First-principles data

RuIr (P-3m1), -3% biaxial strain in the (0001) plane, other dimensions held | DFT-PBEsol | mean Fermi velocity ⟨vF⟩ 5.560 10⁵ m/s | strain energy per atom 75.50 meV/atom | average in-plane normal stress (+ tensile, − compressive) -31.77 GPa